Simulation summary

Crystal, Functional, log10 hole carrier concentration (cm-3), log10 of the solubility limit in cm⁻³, Dopant supersaturation [eV]
10^19.7 cm⁻³ Ta-doped WSe2 from growth at 1100 °C and anion share 0.3, HSE06 defect energies with mass action, 18.77, 20.99, -0.863